| formula | symmetry | method | remark | result |
|---|---|---|---|---|
| TaPtSi | F-43m | DFT (r2SCAN) | - | density of states within about 0.4 eV of the Fermi level 1.005 states/eV per atom |
| YNi$_{4}$Ga$_{2}$Al | R-3m | DFT (r2SCAN) | without LO-TO splitting | top optical phonon 408 cm-1 |